r2SCAN predicts that monoclinic Sc4AsSb2Bi (P2/m) has a unit-cell parameter a of 7.113 angstrom, a unit-cell parameter b of 4.099 angstrom, a lattice parameter c of 7.146 angstrom, a ρ_calc of 5.972 g/cc, an average nearest-neighbour interatomic distance of 2.864 angstrom and a β angle of the conventional unit cell of 109.3 deg. PBEsol predicts that tetragonal AgAuSn (I4mm) has a unit-cell parameter a of 3.674 angstrom, a lattice parameter c of 8.566 angstrom, a ρ_calc of 12.17 g/cc and an average nearest-neighbour interatomic distance of 2.825 angstrom. r2SCAN predicts that CsRbAu2 (P4/mmm) has a unit-cell parameter a of 4.194 angstrom, a lattice parameter c of 8.343 angstrom, a ρ_calc of 6.928 g/cc and an average nearest-neighbour interatomic distance of 3.586 angstrom. r2SCAN gives monoclinic SrCuIn (C2/m) (remark: doubtful: two programs disagree under PBEsol) a unit-cell parameter a of 11.44 angstrom.